## lanthanum manganese indium telluride (LaMnInTe3) (Cmcm, orthorhombic)
r2SCAN+rVV10 results
volume per atom: 34.0 Å³ per atom

## Cu1 O2 Se1 Sr2 (P4/mmm, tetragonal)
r2SCAN results
in-plane electron effective mass m*ab: 0.72 m₀
effective electron mass in the c direction: 10 m₀

## F1 Fe1 Li1 Na1 O4 P1 (Pnma, orthorhombic)
r2SCAN+U results
Fe 3d orbital occupancy per atom: 6.2
occupied Fe 3d band center relative to the valence band maximum: -3.54 eV
P 3p orbital occupancy per atom: 1.1
occupied P 3p band center relative to the valence band maximum: -7.01 eV
O 2p orbital occupancy per atom: 5.1
occupied O 2p band center relative to the valence band maximum: -4.77 eV

## Cl5 Cs1 Ge2 (I4/mcm, tetragonal)
r2SCAN+rVV10 shifted to the HSE06 gap results
zero-frequency electronic refractive index: 1.95
optical dielectric constant: 3.82
n at 589 nm: 2.02
long-wavelength Δn: 0.044
589 nm birefringence: 0.075
Abbe's number: 18

## Y4SiSeS2 (P2/m)
r2SCAN results
Drude plasma frequency: 4.28 eV
root-mean-square Fermi velocity: 7.10 ×10⁵ m/s
product of resistivity and mean free path: 19.9 ×10⁻¹⁶ Ω m²
min. plasma freq.: 3.87 eV
largest principal value of ωp: 4.71 eV
figure of merit ρλ along the optimal transport axis: 17.4 ×10⁻¹⁶ Ω m²

## intermetallic MgZr6In (P4/mmm, tetragonal)
r2SCAN results
In quadrupolar coupling constant CQ (absolute value): 15.3 MHz
highest ν_NQR(In): 2.56 MHz

## B2 Np1 O6 (C2, monoclinic)
r2SCAN+rVV10 results
O 2p orbital occupancy per atom: 4.6
occupied O 2p band center relative to the valence band maximum: -3.61 eV

## Cs2SnGe3O9 (P63/m)
r2SCAN results
Cs-site Vzz: 12.3 ×10²¹ V/m²
quadrupole asymmetry parameter for cesium: 0.00
Cs quadrupolar coupling constant CQ (absolute value): 1.02 MHz
highest ν_NQR(Cs): 0.218 MHz
Sn-site Vzz: -2.48 ×10²¹ V/m²
quadrupole asymmetry parameter for tin: 0.00